Y3Sb2Se [Immm] by r²SCAN -> bulk elastic modulus 69 GPa
Al3NP2 [P3m1, No. 156] by WC -> bulk elastic modulus 103 GPa
HfFeSi [P4/nmm, No. 129] by HISS -> bulk elastic modulus 159 GPa
La2Pt5Si2 [P4/mmm] by r²SCAN -> bulk elastic modulus 139 GPa